DFT results

When an interstitially incorporated O2 molecule in amorphous gallium-zinc oxide (Ga:Zn molar ratio of 1:2) is calculated with DD-PBE0 (remark: a learned potential made the glass; not checked against measurements, and a related check on crystals missed), the standard deviation of the (0/-2) charge transition level across sites adjacent to voids is 0.12 eV, the standard deviation of the (0/-1) charge transition level across sites adjacent to voids is 0.23 eV and the standard deviation of the (-1/-2) charge transition level across sites adjacent to voids is 0.11 eV.